Computed values

wurtzite-derived ZnSiN2 by HSE06 with spin-orbit coupling where it matters, over all directions => electron band mass 0.36 m_e
CdIn2GeN4 (space group I-42m) by r2SCAN, without spin-orbit coupling, over all directions => electron band mass 0.08 m_e
GaGeO3 (space group P21/c), carriers: electrons by HSE06 with spin-orbit coupling where it matters, over all directions => electron band mass 1.73 m_e
MgSnP2 (space group I-42d) by HSE06 with spin-orbit coupling where it matters, over all directions => electron band mass 0.18 m_e
altaite (PbTe) by HSE06 with spin-orbit coupling where it matters, over all directions => electron band mass 0.05 m_e [experimental value: electron mass = 0.22 m_e (mean value)]